Simulation summary

Task: estimate the r²SCAN result for CeP<sub>6</sub>N<sub>12</sub>H<sub>4</sub> (Fmm2, No. 42).
Answer: total magnetic moment per atom 0.1 μB/atom

Task: estimate the r2SCAN+rVV10 result for HfTi<sub>2</sub>Te<sub>4</sub> (C2/m, No. 12).
Answer: total magnetic moment per atom 0.3 μB/atom

Task: estimate the r2SCAN+U result for Na3FeIn2O6 (C2/m).
Answer: total magnetic moment per atom 0.0 μB/atom

Task: estimate the r²SCAN result for V<sub>2</sub>RhPd<sub>2</sub>Pt (Pmc2<sub>1</sub>, No. 26).
Answer: total magnetic moment per atom 0.0 μB/atom

Task: estimate the r²SCAN result for Rb<sub>2</sub>SrCu<sub>3</sub>F<sub>12</sub> (C2/m, No. 12).
Answer: total magnetic moment per atom 0.1 μB/atom

Q: What does r²SCAN give for Mn5Al8 (I-43m)?
A: The total magnetic moment per atom is 0.0 μB/atom.

Q: What does r²SCAN give for Ce2P3N7 (C2/c)?
A: The total magnetic moment per atom is 0.2 μB/atom.

Q: What does r²SCAN give for CsCuF3 (I4/mcm)?
A: The total magnetic moment per atom is 0.0 μB/atom.

Q: What does r2SCAN+rVV10 give for Na2OsCl6 (R-3)?
A: The total magnetic moment per atom is 0.0 μB/atom.

Q: What does r2SCAN+rVV10 give for C5H5CuN3O5 (Pnma)?
A: The total magnetic moment per atom is 0.0 μB/atom.

Q: What does r²SCAN give for Mg14TiCu (Amm2)?
A: The total magnetic moment per atom is 0.0 μB/atom.

Q: What does r²SCAN give for FeRh3 (I4/mmm)?
A: The total magnetic moment per atom is 0.0 μB/atom.

Task: estimate the r2SCAN+U result for Mn<sub>6</sub>O<sub>11</sub>F (C2, No. 5).
Answer: total magnetic moment per atom 0.0 μB/atom

Q: What does r2SCAN+rVV10 give for K<sub>3</sub>YPu<sub>2</sub>S<sub>6</sub> (C2/m, No. 12)?
A: The total magnetic moment per atom is 0.0 μB/atom.

Q: What does r²SCAN give for Y5CoIn2 (Pbam)?
A: The total magnetic moment per atom is 0.0 μB/atom.

Task: estimate the r2SCAN+rVV10 result for PdVTe<sub>5</sub> (Cmcm, No. 63).
Answer: total magnetic moment per atom 0.0 μB/atom

Task: estimate the r²SCAN result for Fe6IrGe (P4/mmm).
Answer: total magnetic moment per atom 2.2 μB/atom

Task: estimate the r²SCAN result for Ba<sub>2</sub>Cu<sub>7</sub>(AsO<sub>4</sub>)<sub>6</sub> (P-1, No. 2).
Answer: total magnetic moment per atom 0.0 μB/atom

Q: What does r²SCAN give for Li<sub>3</sub>In<sub>3</sub>RhO<sub>8</sub> (R-3m, No. 166)?
A: The total magnetic moment per atom is 0.1 μB/atom.

Task: estimate the r²SCAN result for Gd<sub>2</sub>RuGa<sub>6</sub> (Fm-3m, No. 225).
Answer: total magnetic moment per atom 0.0 μB/atom

Task: estimate the r2SCAN+U result for PbMnO3 (C2/c).
Answer: total magnetic moment per atom 0.0 μB/atom

Task: estimate the r²SCAN result for Sc3Ga2 (P4/mbm).
Answer: total magnetic moment per atom 0.0 μB/atom

Task: estimate the r²SCAN result for BaAlF<sub>6</sub> (R-3m, No. 166).
Answer: total magnetic moment per atom 0.1 μB/atom

Q: What does r²SCAN give for CrPt9Al2 (P4/mmm)?
A: The total magnetic moment per atom is 0.0 μB/atom.